Computed values

With DFT-HSE06, we obtain for a substitutional aluminum impurity at the tantalum site in Ba3SrTa2O9 [P-3m1, trigonal] (1 out of 4) a calculated widest DOS gap near the Fermi level EF of 2.585 eV, a calculated HOMO-LUMO gap of 1.633 eV, a M_tot per cell of 2 μ_B and a maximum atom-resolved spin moment of 0.614 μ_B.
Experiment gives undoped MgSe (zinc blende, F-43m) a band gap of 4.05 eV (300 K). Calculations on a substitutional silicon impurity at the selenium site in B4 MgSe (1 out of 36) with r2SCAN0 (remark: doubtful) yield a calculated widest DOS gap near the Fermi level EF of 1.975 eV and a calculated HOMO-LUMO gap of 1.975 eV.
Calculations on a substitutional germanium impurity at the aluminum site (site 2 of 2) in defect chalcopyrite HgAl2S4 (1 out of 16) with DFT-HSE06 yield a calculated widest DOS gap near the Fermi level EF of 2.199 eV, a calculated HOMO-LUMO gap of 0.759 eV, a M_tot per cell of 1 μ_B and a maximum atom-resolved spin moment of 0.180 μ_B.
Experimentally, TeO2 (P41212) has an optical gap of 3.75 eV (α). With r2SCANh, we obtain for alpha-TeO2 a calculated widest DOS gap near the Fermi level EF of 4.109 eV and a calculated HOMO-LUMO gap of 4.109 eV.